When NiSnS3 in R3m (under +2.25% shear between [1-100] and [11-20]) is calculated with rev-vdW-DF2, the average distance from each atom to its closest neighbor is 2.415 Å, the shortest S–neighbor distance in the first coordination shell is 2.316 Å and the maximum first-shell bond length around sulfur is 2.568 Å. We ran HSE06 on Si5Ge3 in P-43m and found that its calculated smallest direct gap is 1.043 eV. We ran PET-OMAD-S (machine-learned potential) on a freestanding sheet of Tl2ClI (+1.5% equibiaxial in-plane strain) and found that its lowest zone-centre optic mode frequency (negative when imaginary) is -39.42 cm-1. We ran MACE-MPA-0 (machine-learned potential) on W3MoC4 in Imm2 (+1.5% uniaxial strain along [100]) and found that its volume per atom is 10.3 A^3/atom.